Calculated properties

Within r2SCAN+rVV10, BaYAgTe2Se (Cmcm) is found to have an average QTAIM charge of Ag of 0.07 e, an average QTAIM charge of Ba of 1.43 e, an average QTAIM charge of Y of 1.90 e, an average QTAIM charge of Te of -1.13 e and an average QTAIM charge of Se of -1.15 e. LaYCo2Ge2C (Cm, #8) was studied in r2SCAN meta-GGA, where its density of states at the Fermi energy equals 0.47 per eV per atom.